First-principles data

Formula; Symmetry; System; Method; Result
orthorhombic AlCo5Ta2; C222; uniaxial strain ∥ [100]: -1.2%; r²SCAN; "d_max from Al to its first coordination shell 2.758 Å; average transverse strain 0.269 %"
Ga3AlN4; Amm2; +1.5% uniaxial strain along [001]; r²SCAN; "d_max from Al to its first coordination shell 1.908 Å; average transverse strain -0.517 %"
orthorhombic Al4PtRh3; Pmmm; -; r²SCAN; d_max from Al to its first coordination shell 3.194 Å
triclinic AlGaIn2Se6; P1; under 6 GPa; r²SCAN; "d_max from Al to its first coordination shell 2.407 Å; ΔV/V0 -13.44 %"